With rev-vdW-DF2, we obtain for Al_2 cluster on the bare buckled-dimer Ge(100) surface in its p(2×2) cell (lowest form found, unreacted with the surface) (remark: the same calculation in r2SCAN+rVV10 missed its lab check; may include a change of the surface itself; the intact adatom is only metastable) an E_b = [n E_adatom/slab − E_cluster/slab − (n − 1) E_slab]/n of 0.63 eV and an adatom detachment energy (one atom, final state an isolated adatom) of 1.26 eV.